First-principles data

When self-diffusion of silver along the Σ5 (210)[001] symmetric tilt boundary in fcc silver is calculated with r²SCAN (remark: this method missed its lab check; may depend on the cell's width), the migration barrier of the Ag vacancy (along [1-20]) is 0.36 eV and the migration barrier of the Ag self-interstitial (along [1-20]) is 0.42 eV.